When NbMo2VSi4 in Pmm2, orthorhombic is calculated with PBEsol, the density of states within about 0.2 eV of the Fermi energy is 0.609 states/eV per atom.

When Mo2Si in P4/nmm, tetragonal (on the lattice of Ti2Si) is calculated with r2SCAN+SOC, the density of states within about 0.2 eV of the Fermi energy is 0.685 states/eV per atom.

When YCoAl5 in P4/mmm, tetragonal (+3% uniaxial strain along [100]) is calculated with r2SCAN+rVV10, the density of states within about 0.2 eV of the Fermi energy is 0.263 states/eV per atom, the strain energy is 9.142 meV atom⁻¹ and the uniaxial stress (tension positive) is 5.789 GPa.

When L12 MnNi3 in Pm-3m (+1.6% biaxial strain in the (001) plane) is calculated with HSE06, the density of states within about 0.2 eV of the Fermi energy is 0.328 states/eV per atom, the spin polarisation in the vicinity of the Fermi level is -25.14 %, the max. atomic spin moment ms is 3.962 Bohr magnetons, the strain energy is 2.362 meV atom⁻¹ and the average in-plane normal stress (+ tensile, − compressive) is 2.169 GPa. Experiment gives unstrained MnNi3 (Pm-3m) an ordered moment of 3.2 μB (for Mn, ordered alloy).

When BaRuAs in P4/nmm (+1% biaxial strain in the (001) plane) is calculated with HSE06, the density of states within about 0.2 eV of the Fermi energy is 0.505 states/eV per atom, the strain energy is 2.584 meV atom⁻¹ and the average in-plane normal stress (+ tensile, − compressive) is 1.383 GPa.

We ran HSE06 on Ta3In3Al2 in P-62m and found that its density of states within about 0.2 eV of the Fermi energy is 0.348 states/eV per atom, its arithmetic mean of the Voigt and Reuss shear moduli is 49.89 GPa, its E_Hill is 132.8 GPa, its elastic stiffness coefficient c11 is 158.5 GPa, its elastic stiffness coefficient c12 is 109.3 GPa and its elastic stiffness coefficient c13 is 101.8 GPa.

We ran optB88-vdW on NbCo5 in P-62m and found that its density of states within about 0.2 eV of the Fermi energy is 1.121 states/eV per atom, its spin polarisation in the vicinity of the Fermi level is -21.93 % and its max. atomic spin moment ms is 0.901 Bohr magnetons.

We ran LAK on AuCu2Zn in I-4m2, tetragonal and found that its density of states within about 0.2 eV of the Fermi energy is 0.281 states/eV per atom and its average electron speed at the Fermi level is 12.02 10⁵ m/s.

We ran r2SCAN on W3Te in Pm-3n, cubic (on the lattice of Nb3Te) and found that its density of states within about 0.2 eV of the Fermi energy is 0.639 states/eV per atom.

When HfZrPt2Ga4 in Amm2, orthorhombic is calculated with LDA, the density of states within about 0.2 eV of the Fermi energy is 0.396 states/eV per atom.

We ran HSEsol on SmIr2Ge2 in I4/mmm, tetragonal and found that its density of states within about 0.2 eV of the Fermi energy is 0.363 states/eV per atom, its spin polarisation in the vicinity of the Fermi level is 41.78 % and its max. atomic spin moment ms is 5.788 Bohr magnetons.

When LaLuS2 in R-3m, rhombohedral is calculated with HISS, the density of states within about 0.2 eV of the Fermi energy is 0.296 states/eV per atom and the average electron speed at the Fermi level is 7.253 10⁵ m/s.